Computed values

Task: estimate the r2SCAN+U+rVV10 result for NiVOF5 (Pc, No. 7).
Answer: theoretical band gap 1.8 eV

Q: What does r2SCAN+U give for gamma-Fe2SiO4?
A: The theoretical least direct gap is 2.70 eV.

Task: estimate the r2SCAN result for Cu2MgNi2O5 (C2/m, No. 12).
Answer: largest atomic moment 1.54 μB and magnetisation 0.00 T

Task: estimate the r2SCAN+rVV10 result for IrTeI (C2/m, No. 12).
Answer: volume 28 Å³ per atom

Task: estimate the PBE result for Cu2B3S4 (R3m, No. 160).
Answer: net moment 0.0 μB per atom

Task: estimate the r2SCAN result for SmAg4In (P6_3mc, No. 186).
Answer: density 9.45 g/cm³ and states at Fermi level 0.10 per eV per atom

Task: estimate the r2SCAN+rVV10 result for NIO3 (Pnma).
Answer: density 3.64 g/cm³, energy above competing phases 73 meV/atom and cohesive energy 3.13 eV/atom

Task: estimate the r2SCAN result for KFe2As2 (I4/mmm, No. 139).
Answer: largest atomic moment 2.94 μB, magnetisation 0.00 T and lead of parallel spins over the best other order -329.1 meV per magnetic atom

Q: What does r2SCAN+rVV10 give for CsFeBr4 (P-1, No. 2)?
A: The largest atomic moment is 3.76 μB, the magnetisation is 0.00 T and the lead of parallel spins over the best other order is -11 meV per magnetic atom.

Q: What does r2SCAN give for hexagonal VSi2 (NM calculation)?
A: The energy of formation is -0.5 eV per atom.
In the lab, VSi2 (hexagonal, P6222) shows a formation enthalpy of -122.2 kJ/mol (298 K).

Q: What does r2SCAN give for Ba2FeRuO6 (R3m, No. 160)?
A: The density is 6.58 g/cm³, the energy above competing phases is 16 meV/atom, the cohesive energy is 5.38 eV/atom and the states at Fermi level is 0.11 per eV per atom.

Q: What does r2SCAN+rVV10 give for PO2Br (Pc)?
A: The energy of formation is -1.6 eV per atom.

Task: estimate the PBE result for MnPtBe2 (Fm-3m, No. 225) (transition: Curie).
Answer: energy of disordered spins above the order 75 meV per spin, share of their size that disordered spins keep 92 % and change of pressure as the spins disorder -1.7 GPa

Q: What does r2SCAN give for Cu2ZnTiS4 (P222, No. 16)?
A: The volume is 20 Å³ per atom.

Task: estimate the r2SCAN result for K3Ag2O4 (C2/m, No. 12).
Answer: largest atomic moment 0.35 μB, magnetisation 0.00 T and lead of parallel spins over the best other order -23 meV per magnetic atom

Q: What does r2SCAN give for Ti2ReIr (Fm-3m, No. 225)?
A: The bulk modulus is 251 GPa.